First-principles data

(-111)-oriented monoclinic ZrO₂ after surface hydroxylation (4.5 × 10¹⁴ OH/cm² in bridging sites), Zr atom (bonded to 3 N and 2 C, and to 2 O of the surface) of intact adsorbed ZrCp(NMe2)3, adsorbed at a surface density of 0.75 × 10¹⁴ per cm² by PBEsol ΔSCF on r2SCAN+rVV10 geometries (remark: its lab check passed, but had no case like this; partly dissociated, with a bond stretched by over 18%; its calibration, in a metal, may not carry over; a bond of the surface opens; less sure for a transition metal in a compound) => Zr 3d5/2 binding energy (referenced to the vacuum level of the adsorbate-free surface, calibrated to one measured line) 185.38 eV